Computed values

| compound | case | method | remark | result |
|---|---|---|---|---|
| oxygen at the Σ7 (321)[-111] symmetric tilt grain boundary in body-centered cubic molybdenum | one solute atom per 0.93 nm² | r2SCAN meta-GGA | only its sign was checked against measurements | change in ideal work of separation per segregant atom, Rice-Wang thermodynamic model, segregant at its most favourable site on either fracture surface (negative if embrittling) -1.76 eV; solute-induced change in work of separation, with the solute at its most stable site on either fracture surface -0.30 J/m² |
| Hf solute at the Σ5(310)[001] STGB in fcc Cu | one solute atom per 0.81 nm² | RPBE | only its sign in r2SCAN was checked against measurements | change in ideal work of separation per segregant atom, Rice-Wang thermodynamic model, segregant at its most favourable site on either fracture surface (negative if embrittling) 1.25 eV |
| Al at the coincidence interface of Rh(111) with cubic (3C) SiC(111) terminated by Si | one solute atom per 0.75 nm², matched at 4:3 surface cells, rotated by 30°, SiC strained by 0.7% and 0.7% | RPBE | the same calculation in r2SCAN missed its lab check; an idealized interface, with no sites tried inside the SiC; the conductor would break within itself first; includes a transfer of charge that parted faces wouldn't have | Δ(2γ_int) per solute atom in the Rice-Wang model, solute on the SiC fracture surface (negative = embrittling) 0.57 eV |
| interfacial Si in the Mo(110)/Ta-TaN(0001) coincidence interface (Ta-terminated TaN, WC structure type) | one solute atom per 1.05 nm², matched at 15:14 surface cells, rotated by 0.4°, TaN strained by 1.4% and -0.7% | r2SCAN meta-GGA | this method missed its lab check; an idealized interface, with no sites tried inside the TaN; the host has moments that may be an artifact | Δ(2γ_int) per solute atom in the Rice-Wang model, solute on the TaN fracture surface (negative = embrittling) 0.05 eV; areal change in work of separation caused by the solute (negative if embrittling), solute on the TaN fracture surface 0.01 J/m² |
| interfacial Ru in the Cu(111)/Ti-TiN(111) coincidence interface (Ti-terminated TiN) | one solute atom per 0.66 nm², matched at 4:3 surface cells, rotated by 30°, TiN strained by -2.4% and -2.4% | DFT (PBEsol) | the same calculation in r2SCAN missed its lab check; an idealized interface, with no sites tried inside the TiN; the conductor would break within itself first | Δ(2γ_int) per solute atom in the Rice-Wang model, solute on the TiN fracture surface (negative = embrittling) 0.26 eV |
| O at the coincidence interface of Ir(111) with Ti(0001) | one solute atom per 1.02 nm², matched at 16:13 surface cells, rotated by 13.9°, Ti strained by 2.7% and 2.7% | r2SCAN meta-GGA | this method missed its lab check; an idealized interface, with no sites tried inside the Ti; the interface's composition is only metastable; a lower structure may exist; a lower, rearranged form isn't counted; the conductor would break within itself first | effect of solute on work of separation, per solute atom, Rice-Wang (positive = cohesion-enhancing, negative = embrittling), Ir-side fracture surface carrying the solute 2.98 eV; change in work of separation per unit area (solute on the Ir fracture surface) 0.47 J/m² |
| interfacial Ta in the Ru(0001)/Ti-TiN(111) coincidence interface (Ti-terminated TiN) | one solute atom per 1.01 nm², matched at 16:13 surface cells, rotated by 13.9°, TiN strained by 0.3% and 0.3% | r2SCAN meta-GGA | this method missed its lab check; an idealized interface, with no sites tried inside the TiN; the conductor would break within itself first | effect of solute on work of separation, per solute atom, Rice-Wang (positive = cohesion-enhancing, negative = embrittling), Ru-side fracture surface carrying the solute -0.36 eV; change in work of separation per unit area (solute on the Ru fracture surface) -0.06 J/m² |
| O interstitial at the coincidence interface between tetragonal WSi2(110) and Ta-terminated TaN(0001) (WC structure) | one solute atom per 0.71 nm², matched at 4:9 surface cells, rotated by 0.2°, TaN strained by 3.1% and 2.3% | r2SCAN meta-GGA | this method missed its lab check; an idealized interface, with no sites tried inside the TaN; the host has moments that may be an artifact; the conductor would break within itself first | Δ(2γ_int) per solute atom in the Rice-Wang model, solute on the TaN fracture surface (negative = embrittling) -2.76 eV; areal change in work of separation caused by the solute (negative if embrittling), solute on the TaN fracture surface -0.62 J/m² |
| interstitial C at the coincidence interface of tetragonal MoSi2(110) with bcc Ta(110) | one solute atom per 1.06 nm², matched at 3:7 surface cells, rotated by 24.7°, Ta strained by 1.4% and -3.1% | r2SCAN meta-GGA | this method missed its lab check; an idealized interface, with no sites tried inside the Ta; the conductor would break within itself first | Δ(2γ_int) per solute atom in the Rice-Wang model, solute on the MoSi2 fracture surface (negative = embrittling) 0.72 eV; areal change in work of separation caused by the solute (negative if embrittling), solute on the MoSi2 fracture surface 0.11 J/m² |
| interstitial B at the (211) twin boundary in θ-CuAl2 | one solute atom per 0.74 nm² | RPBE | not checked against measurements | change in ideal work of separation per segregant atom, Rice-Wang thermodynamic model, segregant at its most favourable site on either fracture surface (negative if embrittling) 0.24 eV |
| interfacial F in the Ir(111)/Si3N4(0001) coincidence interface (beta polymorph of Si3N4) | one solute atom per 1.60 nm², matched at 25:3 surface cells, rotated by 30°, Si3N4 strained by 3.2% and 3.2% | r2SCAN meta-GGA | this method missed its lab check; an idealized interface, with no sites tried inside the Si3N4; may not be fully relaxed; includes a transfer of charge that parted faces wouldn't have | Δ(2γ_int) per solute atom in the Rice-Wang model, solute on the Si3N4 fracture surface (negative = embrittling) -2.22 eV; areal change in work of separation caused by the solute (negative if embrittling), solute on the Si3N4 fracture surface -0.22 J/m² |
| interstitial C in the Σ5 (310)[001] symmetric tilt GB of CaF2-structured CoSi2 | one solute atom per 0.89 nm² | DFT (PBEsol) | not checked against measurements; the fracture surfaces are metastable | Rice-Wang change in work of separation per solute atom, solute left in its as-cleaved position (negative if embrittling) -0.64 eV |
| O impurity at the Ru(0001)/Ti(0001) CSL interface | one solute atom per 1.01 nm², matched at 16:13 surface cells, rotated by 13.9°, Ti strained by 2.2% and 2.2% | r2SCAN meta-GGA | this method missed its lab check; an idealized interface, with no sites tried inside the Ti; a lower structure may exist; the conductor would break within itself first | effect of solute on work of separation, per solute atom, Rice-Wang (positive = cohesion-enhancing, negative = embrittling), Ti-side fracture surface carrying the solute -1.30 eV; change in work of separation per unit area (solute on the Ti fracture surface) -0.21 J/m² |
| S solute at the (10-11)[1-210] symmetrical tilt grain boundary in hcp Ru | one solute atom per 0.66 nm² | RPBE | only its sign in r2SCAN was checked against measurements | change in ideal work of separation per segregant atom, Rice-Wang thermodynamic model, segregant at its most favourable site on either fracture surface (negative if embrittling) -3.95 eV |
| aluminum at the commensurate interface between Cu(111) and the Ta-terminated (0001) surface of trigonal Ta2N | one solute atom per 0.72 nm², matched at 13:9 surface cells, rotated by 13.9°, Ta2N strained by -1.2% and -1.2% | DFT (PBEsol) | the same calculation in r2SCAN missed its lab check; an idealized interface, with no sites tried inside the Ta2N; the conductor would break within itself first | effect of solute on work of separation, per solute atom, Rice-Wang (positive = cohesion-enhancing, negative = embrittling), Cu-side fracture surface carrying the solute -0.10 eV |
| Mo(110)/BCC Ta(110) coincidence interface doped with Si | one solute atom per 0.63 nm², matched at 9:8 surface cells, rotated by 19.5°, Ta strained by 1.1% and 1.1% | DFT (PBEsol) | the same calculation in r2SCAN missed its lab check; an idealized interface, with no sites tried inside the Ta; an atom of the conductor has entered the other material | effect of solute on work of separation, per solute atom, Rice-Wang (positive = cohesion-enhancing, negative = embrittling), Ta-side fracture surface carrying the solute -0.44 eV |
| substitutional S on Ni sites at the (111) twin boundary of MnP-type NiSi | one solute atom per 1.14 nm² | r2SCAN meta-GGA | not checked against measurements; the cut leaves faces that lie above the crystal's plain ones | Rice-Wang change in work of separation per solute atom, solute left in its as-cleaved position (negative if embrittling) -2.54 eV; ΔW_sep per unit area, no solute redistribution after cleavage -0.36 J/m²; energy to transfer the solute from a substitutional site in bulk NiSi to the free-surface site where cleavage leaves it -4.24 eV |
| Cl on the Al site at the coincidence interface between RuAl(110) and N-terminated TiN(111) | one solute atom per 1.64 nm², matched at 13:21 surface cells, rotated by 11.3°, TiN strained by 1.7% and -1.2% | RPBE | the same calculation in r2SCAN missed its lab check; an idealized interface, with no sites tried inside the TiN | Δ(2γ_int) per solute atom in the Rice-Wang model, solute on the TiN fracture surface (negative = embrittling) -1.98 eV |
| Si at the coincidence-site interface formed by Cu(111) and 3C-SiC(-1-1-1) with C termination | one solute atom per 0.72 nm², matched at 13:9 surface cells, rotated by 13.9°, SiC strained by -1.4% and -1.4% | RPBE | the same calculation in r2SCAN missed its lab check; an idealized interface, with no sites tried inside the SiC | effect of solute on work of separation, per solute atom, Rice-Wang (positive = cohesion-enhancing, negative = embrittling), Cu-side fracture surface carrying the solute 0.24 eV |
| substitutional S on the W sublattice at the (211) twin boundary in C11b WSi2 | one solute atom per 0.85 nm² | RPBE | not checked against measurements | change in ideal work of separation per segregant atom, Rice-Wang thermodynamic model, segregant at its most favourable site on either fracture surface (negative if embrittling) -3.11 eV |
| interstitial F at the metastable form of the coincidence interface of C54 TiSi2(001) with N-terminated wurtzite AlN(000-1) | one solute atom per 0.79 nm², matched at 4:9 surface cells, rotated by 0.1°, AlN strained by 2.5% and 1.9%, with a the shortest axis and c the longest | r2SCAN meta-GGA | this method missed its lab check; an idealized interface, with no sites tried inside the AlN; the clean interface may be only metastable; a lower, rearranged form on a fracture surface isn't counted; the conductor would break within itself first | Δ(2γ_int) per solute atom in the Rice-Wang model, solute on the TiSi2 fracture surface (negative = embrittling) -0.95 eV; areal change in work of separation caused by the solute (negative if embrittling), solute on the TiSi2 fracture surface -0.19 J/m² |
| S substituting for Si at the coincidence interface of tetragonal MoSi2(110) with Ti-terminated TiN(111) | one solute atom per 0.71 nm², matched at 4:9 surface cells, rotated by 0.1°, TiN strained by 0.9% and 0.6% | DFT (PBEsol) | the same calculation in r2SCAN missed its lab check; an idealized interface, with no sites tried inside the TiN; the conductor would break within itself first | Δ(2γ_int) per solute atom in the Rice-Wang model, solute on the MoSi2 fracture surface (negative = embrittling) -0.71 eV |
| Si substituting for Al at the coincidence interface of RuAl(110) with Si-terminated 3C-SiC(111) | one solute atom per 1.64 nm², matched at 13:20 surface cells, rotated by 16.1°, SiC strained by 0.8% and -1.3% | DFT (PBEsol) | the same calculation in r2SCAN missed its lab check; an idealized interface, with no sites tried inside the SiC; includes a transfer of charge that parted faces wouldn't have | Δ(2γ_int) per solute atom in the Rice-Wang model, solute on the SiC fracture surface (negative = embrittling) 2.76 eV |
| Sn_Ti at the (011) twin boundary in C54 TiSi2 | one solute atom per 1.13 nm², with a the shortest axis and c the longest | r2SCAN meta-GGA | not checked against measurements; the fracture surfaces are metastable | change in ideal work of separation per segregant atom, Rice-Wang thermodynamic model, segregant at its most favourable site on either fracture surface (negative if embrittling) -3.15 eV; solute-induced change in work of separation, with the solute at its most stable site on either fracture surface -0.45 J/m²; free-surface segregation energy ΔE_seg^FS in TiSi2, relative to the solute on a substitutional bulk site, for the most stable site on either fracture surface (negative = segregation favored) -4.10 eV |
| B at the coincidence interface of Ru(0001) with O-terminated α-quartz SiO2(0001) | one solute atom per 0.82 nm², matched at 13:4 surface cells, rotated by 13.9°, SiO2 strained by -0.9% and -0.9% | DFT (PBEsol) | the same calculation in r2SCAN missed its lab check; an idealized interface, with no sites tried inside the SiO2; the fracture surfaces are metastable; the bare oxygen-rich face may have a lower form | effect of solute on work of separation, per solute atom, Rice-Wang (positive = cohesion-enhancing, negative = embrittling), Ru-side fracture surface carrying the solute 1.62 eV |
| interstitial F at the coincidence interface of C54 TiSi2(001) with Ta-terminated WC-type TaN(0001) | one solute atom per 1.38 nm², matched at 7:19 surface cells, rotated by 4.2°, TaN strained by -1.2% and -1.8%, with a the shortest axis and c the longest | DFT (PBEsol) | the same calculation in r2SCAN missed its lab check; an idealized interface, with no sites tried inside the TaN; the conductor would break within itself first | Δ(2γ_int) per solute atom in the Rice-Wang model, solute on the TaN fracture surface (negative = embrittling) -2.54 eV |
| B impurity at the coincidence-matched Ru(0001)/Ta(110) (bcc) heterointerface | one solute atom per 0.76 nm², matched at 6:5 surface cells, rotated by 19.5°, Ta strained by 0.2% and -1.8% | r2SCAN meta-GGA | this method missed its lab check; an idealized interface, with no sites tried inside the Ta; the conductor would break within itself first | effect of solute on work of separation, per solute atom, Rice-Wang (positive = cohesion-enhancing, negative = embrittling), Ru-side fracture surface carrying the solute 0.02 eV; change in work of separation per unit area (solute on the Ru fracture surface) 0.00 J/m² |
| Si at the coincidence interface of Mo(001) with TiN(001) | one solute atom per 0.79 nm², matched at 8:9 surface cells, rotated by 45°, TiN strained by -0.7% and -0.7% | RPBE | the same calculation in r2SCAN missed its lab check; an idealized interface, with no sites tried inside the TiN | effect of solute on work of separation, per solute atom, Rice-Wang (positive = cohesion-enhancing, negative = embrittling), Mo-side fracture surface carrying the solute -0.04 eV |
| As substituting for Si at the coincidence interface of tetragonal WSi2(110) with Si-terminated 3C-SiC(111) | one solute atom per 0.71 nm², matched at 4:9 surface cells, rotated by 0.2°, SiC strained by -1.7% and -2.5% | r2SCAN meta-GGA | this method missed its lab check; an idealized interface, with no sites tried inside the SiC; includes a transfer of charge that parted faces wouldn't have | Δ(2γ_int) per solute atom in the Rice-Wang model, solute on the SiC fracture surface (negative = embrittling) -1.03 eV; areal change in work of separation caused by the solute (negative if embrittling), solute on the SiC fracture surface -0.23 J/m² |
| F at the coincidence-site interface joining W(001) to TiN(001) | one solute atom per 0.80 nm², matched at 8:9 surface cells, rotated by 45°, TiN strained by -0.2% and -0.2% | DFT (PBEsol) | the same calculation in r2SCAN missed its lab check; an idealized interface, with no sites tried inside the TiN | effect of solute on work of separation, per solute atom, Rice-Wang (positive = cohesion-enhancing, negative = embrittling), W-side fracture surface carrying the solute -1.99 eV |
| interstitial O in the Σ5 (310)[001] symmetric tilt GB of CaF2-structured NiSi2 | one solute atom per 0.92 nm² | r2SCAN meta-GGA | not checked against measurements; the fracture surfaces are metastable; the cut leaves faces that lie above the crystal's plain ones | change in ideal work of separation per segregant atom, Rice-Wang thermodynamic model, segregant at its most favourable site on either fracture surface (negative if embrittling) -1.17 eV; solute-induced change in work of separation, with the solute at its most stable site on either fracture surface -0.20 J/m²; surface segregation energy from an interstitial site in bulk NiSi2, solute at its most stable site on either fracture surface (negative if bound) -2.90 eV |
| Mo at the coincidence interface of Ru(0001) with two sheets of graphene | one solute atom per 0.82 nm², matched at 13:16 surface cells, rotated by 13.9°, graphene strained by -1% and -1% | rev-vdW-DF2 | the same calculation in r2SCAN missed its lab check; an idealized interface, with no sites tried inside the graphene | change in ideal cleavage energy per impurity atom with the impurity staying on graphene (Rice–Wang, negative if weakening) 6.86 eV |